Q: What does HSE06 give for the Ge 3d5/2 core level of Ag2GeO3 (P212121)?
A: The core-level-to-VBM binding energy difference is 29.61 eV.